Calculations on a neutral Al antisite on the Ga site (site 1 of 3) in YGa6AlN8 (P-42m, #111) (supercell of 32 atoms) with DFT-HSE06 yield an average outward displacement of the defect's nearest neighbors of -0.050 Å and a maximum host-atom displacement Δr_max of 0.055 Å. With SevenNet-0 (machine-learned potential), we obtain for a neutral Rh antisite on the Al site (next to 6 Al, 3 Co, 1 Cu and 1 Rh) in RhCoCu2Al6 (P3m1, #156) (30 atoms per supercell, pure elements as reference) a formation energy of 0.08 eV. With DFT-PBEsol, we obtain for the (100) surface of CdHg4Se2Te3 (I-4m2) (4.5 Å film) a VBM depth below vacuum of 5.16 eV. Calculations on the (110) surface of Y4Au3Zn (P4/mmm) (10.1 Å film) with HSE12s yield a calculated band gap of 0.00 eV. With mBEEF, we obtain for Nb4N5 (I4/m) a density of states within about 0.4 eV of the Fermi energy of 0.222 states/eV per atom. With DFT-PBEsol, we obtain for SnZnO2 (P-1, #2) a calculated max. energy gap near EF of 1.470 eV and a calculated ε(lowest unoccupied) − ε(highest occupied) of 1.470 eV. With r2SCAN+SOC, we obtain for LaAg3Al (100) (I4mm, #107) (8.6-Å-thick slab) a calculated band gap of 0.00 eV. With DFT-r2SCAN, we obtain for Pd4GeSe8 (R-3m, #166) a density of states within about 0.4 eV of the Fermi energy of 0.442 states/eV per atom. Calculations on Cs2Rb2OAt2 (100) (I4/mmm, #139) (14.2-Å-thick slab) with DFT (LDA) yield an electron affinity of 2.42 eV. Calculations on Mn substituting for B in cubic BAs (F-43m) (1 in 27) with HSE12 yield a calculated max. energy gap near EF of 1.003 eV, a calculated ε(lowest unoccupied) − ε(highest occupied) of 0.000 eV, a cell spin magnetic moment of 3.999 μB and a maximum local spin moment of 3.988 μB. In the lab, undoped BAs (F-43m) shows a band gap of 1.8 eV (approximate value). With DFT-HSE06, we obtain for Mn substituting for Rh in Rh3Bi2S2 (R-3m) (1 in 12) (remark: doubtful) a ΔE_sub of -0.14 eV. With HISS, we obtain for Hf4Ru5Sn (P4/mmm, #123) a density of states within about 0.2 eV of the Fermi energy of 0.080 states/eV per atom.